{"compound": "indium aluminum gallium arsenide (In3AlGaAs5)", "space_group": "#8", "method": "PBE0", "remark": "doubtful: it includes the strain energy of another functional's geometry", "ΔH_mix relative to In3Ga2As5 (Imm2) and In3Al2As5 (Imm2) [meV atom⁻¹]": 0.142}